Formula & Functional & Remark & Electronic reaction energy [eV] & Reaction free energy with each gas at 1 bar (200 °C) [eV] & Reaction free energy with each gas at 1 bar (300 °C) [eV] & Reaction free energy with each gas at 1 bar (400 °C) [eV] \\
\hline
the reaction WBr5(g) + 5/2 CH3CH(CH3)OH(g) → W(s) + 5/2 CH3C(CH3)O(g) + 5 HBr(g) & optB88-vdW//rev-vdW-DF2 & this method missed its lab check, putting depositions too far uphill & 3.03 & -0.44 & -1.03 & -1.61 \\
gas-to-solid reaction forming one TiSi$_2$(s) from Ti(C$_6$H$_6$)$_2$(g) and 2 SiH$_3$CH$_3$(g), with 2 C$_6$H$_6$(g), 2 H$_2$(g) and 2 CH$_4$(g) as by-products & RPBE//rev-vdW-DF2 & this method missed its lab check, putting depositions too far uphill & -2.66 & -4.14 & -4.46 & -4.77 \\